{"formula": "RuO₂(100)/Ca₃WO₆(010) Schottky contact", "xc": "r2SCAN+rVV10 with HSE06 band edges", "remark": "this method failed a lab check: a barrier's change between two metals on one substrate", "Ec − EF at the interface [eV]": 1.73, "EF − Ev at the interface [eV]": 2.89}